First-principles data

Within HSE, GaAlNP (P-4m2) (remark: doubtful: the average over energy may be far from the value at the Fermi level itself, and can even change the other way) is found to have a N(E) within ~0.4 eV of EF of 0.043 states/eV per atom.
Within HSEsol, calcium replacing magnesium (Ca_{Mg}) (next to 8 Pt and 4 Zn) in ordered Mg0.75Zn0.25Pt (C2/m) (substituted fraction x = 1/12) is found to have a N(E) within ~0.4 eV of EF of 0.199 states/eV per atom.